Computed values

WSTe (F-43m, cubic) was studied in HSE12s, where its calculated E_gap equals 0.00 eV.
Within AM05, Sn6Te4Se (C2, monoclinic) is found to have a calculated E_gap of 0.00 eV.
In5GaAsPSb4 (Cm, monoclinic) was studied in M06-SX, where its calculated E_gap equals 0.18 eV.
the Ti3Zn2N(001) surface (P4132, cubic) (d_slab = 5.1 Å) was studied in DFT (LDA), where its calculated E_gap equals 0.00 eV.